DFT results

interstitial carbon in an m-HfO2(010) stack contacted on both sides by TiN(001) electrodes, with an O excess of 7.5 nm⁻², interface #1, 0.7 Å from the electrode's outermost atomic layer, 9.4×10¹³/cm² by LAK (remark: one site in one model) -> change in the electrode's Bader electron count caused by the defect 0.78, net Bader charge of the C atom 0.96 e